Q: What does DFT (r2SCAN) give for Zn substituting for Al in In2GaAlO6 (P-6m2) (1 in 4)?
A: The total spin moment per cell is 1 Bohr magnetons and the maximum spin magnetic moment on a single atom is 0.156 Bohr magnetons.

Q: What does mBJ give for a neutral missing silicon atom (site 1 of 3) in ordered Ge$_{1.5}$Si$_{1.5}$N$_{4}$ (Pm) (28-atom host supercell)?
A: The total spin moment per cell is 4 Bohr magnetons and the maximum spin magnetic moment on a single atom is 0.619 Bohr magnetons.

Q: What does DFT (PBEsol) give for a neutral missing tin atom in stannic oxide (I4/m) (36-atom host supercell)?
A: The total spin moment per cell is 3.999 Bohr magnetons and the maximum spin magnetic moment on a single atom is 0.553 Bohr magnetons.

Q: What does DFT (PBE) give for a neutral lithium interstitial defect in Y$_{2}$InN$_{3}$ (I4/mmm) (30-atom host supercell) (remark: doubtful: the moment doesn't fit the electron count, so bands are partly filled on this k-mesh)?
A: The total spin moment per cell is 0.554 Bohr magnetons and the maximum spin magnetic moment on a single atom is 0.041 Bohr magnetons.